Compound  Space group  System  Functional  d_min(Sr–N), q = -1 [Å]  Sr dopant offset from the lattice site at q = -1 [Å]
GaAl7N8  Cm  Sr on Ga's site, an ordered alloy  DD-RSH-CAM  2.28  0.01